According to r2SCAN, Be49C17N10 [No. 8] has a density ρ of 2.54 g/cm^3, a decomposition energy ΔE_d (compound minus competing phases) of 50 meV atom⁻¹ and a cohesive energy (E_coh) of 5.33 eV per atom.
At the PBE0 level, Ba7LaTa15TcO48 [No. 143] shows a formation energy from the elements of -3.09 eV per atom.
At the r2SCAN+U level, KFe4Si3O12 [No. 2] shows a largest atom-resolved magnetic moment of 3.95 μ_B, a magnetization of 0.00 T and an energy advantage of parallel spin alignment over the best alternative arrangement of -62.7 meV per magnetic atom.
At the r2SCAN level, Ca3MoO6 [No. 14] shows a calculated energy gap of 2.78 eV.